compound  system  method  remark  result
bare Ir(111)  ordered monolayer of the sulfonic acid C6H6O3S (R-SO3H → RSO3* + ½ H2, R = phenyl), 5.24 molecules per nm², 2 per cell  r2SCAN+rVV10 on rev-vdW-DF2 geometries  this kind of calculation missed its lab check; such changes were mostly too negative  work function shift ΔΦ on coating -3.59 eV
amorphous In-Ga-Zn oxide (In:Ga:Zn = 4:1:1)  O atom (bonded to 3 In; 3.80 Å from the defect) at an O vacancy (charge 0; the missing O was bonded to 4 In; nearest metals In at 1.8 Å, In at 2.0 Å, In at 2.4 Å, In at 2.7 Å and In at 3.6 Å)  HSE06 on r2SCAN geometries  such values missed their lab check; a learned potential made the glass; it may ionize in a larger cell  ¹⁷O quadrupolar coupling constant C_Q 6.07 MHz